According to DFT-PBEsol, KCd2 (Fd-3m) (wavelength: 800, thickness: 10) has a yellowness (b*) of 0.00, a CIELAB chroma C*$_{ab}$ of 1, a solar absorptivity of a planar surface of 24 %, a daylight transmittance at a film thickness of 10 nm of 36 %, a width of the photon-energy range with indefinite permittivity of 0.00 eV and a reflectivity difference ΔR between polarisations at λ = 800 nm of 0 points.